Calculated properties

orthorhombic palladium diselenide (001) contacted by fcc lead (111)
functional: r²SCAN+rVV10 with HSE06 band edges
remark: this method failed a lab check: a barrier's change between two metals on one substrate
hole barrier: 0.44 eV

P42/nmc ZrO2(101) on Fm-3m Al(111)
functional: r²SCAN+rVV10
remark: an idealized interface; this method failed its lab check
inverse interface capacitance with frozen ions: -1.2 m²/F
added equivalent oxide thickness with frozen ions: -0.4 Å

In0.125Al0.875As0.4375Sb0.5625/GaSb on AlSb(001)
functional: HSE06 with spin–orbit coupling
electron barrier from the first layer into the second: -0.295 eV
hole barrier from the first layer into the second: -0.509 eV
computed first layer's gap: 1.270 eV
computed second layer's gap: 0.466 eV

rhombohedral NaInS2 (10-11)/cubic yttrium oxide (110)
functional: r²SCAN+rVV10
work of separation: 0.85 J/m²
shortest distance across: 2.14 Å
interface dipole: 0.41 eV

nickel disilicide contact on silicon (001), with Ca segregation
functional: r²SCAN with HSE06 band edges
remark: this method failed its lab check
electron barrier: -0.04 eV
hole barrier: 1.15 eV

P6/mmm YCu5(0001) on P42/mnm FeGa3(111)
functional: r²SCAN+rVV10
remark: this method failed a lab check: work of separation
work of separation: 2.96 J/m²

interface between crystalline TiVN2 and a-ZrO2, with 2 interfacial O atoms per nm²
functional: DFT-r2SCAN
remark: a learned potential made the glass
work function of the parted electrode: 4.790 eV
unrelaxed work of separation: 3.322 J/m²

PtPb4 contact on silicon (110)
functional: DFT-r2SCAN
interface energy: 0.64 J/m²

titanium nitride bromide/In2Se3-tet bilayer
functional: r²SCAN+rVV10 with HSE06 band edges
remark: unreliable, as it has next to no gap; this method failed a lab check: barrier for holes
hole barrier from the lower sheet into the upper: 1.150 eV

perovskite lanthanum lutetium oxide (100)/hexagonal tungsten mononitride (10-12)
functional: r²SCAN+rVV10
remark: this method missed its lab check
static permittivity of the film along the normal: 25.7

orthorhombic perovskite sodium magnesium fluoride (010)/monoclinic Lu2WO6 (100) interface
functional: r²SCAN+rVV10 with HSE06 band edges
valence offset (film less substrate): -2.12 eV
conduction offset (film less substrate): 2.74 eV

tungsten disilicide contact on silicon (001), with S segregation
functional: DFT-r2SCAN
interface energy: 1.55 J/m²

ruthenium aluminide (110)/disilicon dinitride oxide (110)
functional: r²SCAN+rVV10
remark: this method failed its lab check
work of separation: 2.10 J/m²
work of adhesion (at most twice the metal's surface energy): 2.10 J/m²
contact angle: 103 degrees

a-P0.8Hf0.2O1.75N0.44/3C-SiC gate stack
functional: dielectric-dependent PBE0
remark: a learned potential made the glass; this method failed its lab check
computed insulator gap: 7.768 eV

cadmium iodide/platinum diselenide bilayer
functional: HSE06 with r²SCAN's spin-orbit shift
computed lower sheet's gap: 1.741 eV
computed upper sheet's gap: 3.116 eV

interface between CrRu and a-ZrO2
functional: r²SCAN with HSE06 band edges
remark: a learned potential made the glass; doubtful
hole barrier: 3.647 eV